{"compound": "amorphous SiO₂ with 4.1 OH/nm²", "system": "reaction O-[C4H12NSi]* + MoO2Cl2 → O-MoOCl2(O[C4H12NSi])* at a full inhibitor layer of bis(dimethylamino)dimethylsilane (bound by SiMe2(NMe2)2 + H* → SiC4H12N* + C2H7N; 2.1 per nm²), less one molecule per cell,, supercell area 1.45 nm², p_gas = 10 Pa", "method": "transition-state theory on r²SCAN+rVV10", "remark": "not checked against measurements; from a constrained structure, not a true saddle; one patch of a glass that a learned potential made; the product can fall back, so it assumes a further step that takes 1 s; the reference layer relaxed to a lower form; the slab has a lower form; with estimated vibrations", "log10 of the net rate per site in s⁻¹ at 250 °C, ignoring competing reactions": -10.0, "log10 of the net rate per site in s⁻¹ at 400 °C, ignoring competing reactions": -10.9, "log10 of the net rate per site in s⁻¹ at 550 °C, ignoring competing reactions": -11.5}
{"compound": "amorphous Si3N4 with 4.3 NH2 and 4.3 NH per nm²", "system": "reaction Ru(tmm)(CO)3 → Ru(tmm)(CO)2* + CO (Ru(tmm)(CO)3 = tricarbonyl(trimethylenemethane)ruthenium), 1.16 nm² cell, gas at 10 Pa", "method": "transition-state theory on r²SCAN+rVV10", "remark": "this method missed its lab check on sticking probabilities; its edge-sharing tetrahedra may be unusually reactive; one patch of a glass that a learned potential made; the slab has a lower form", "log10 of the net rate per site in s⁻¹ at 150 °C, ignoring competing reactions": -11.9, "log10 of the net rate per site in s⁻¹ at 250 °C, ignoring competing reactions": -9.6, "log10 of the net rate per site in s⁻¹ at 350 °C, ignoring competing reactions": -8.1, "log10 of the net rate per site in s⁻¹ at 450 °C, ignoring competing reactions": -7.0}